Calculated properties

ordered In0.4Ga0.6As (space group Cm), neutral As vacancy (V_As) (site 2 of 5), 40-atom simulation cell | PBEsol | mean radial displacement of the defect's first coordination shell (positive outward) -0.247 Å | largest displacement of a host atom 0.452 Å
ordered Ga0.125Al0.875 (space group Cmmm), neutral Al vacancy (V_Al) (next to 11 Al and 1 Ga), 32-atom simulation cell | PBEsol | mean radial displacement of the defect's first coordination shell (positive outward) -0.050 Å | largest displacement of a host atom 0.092 Å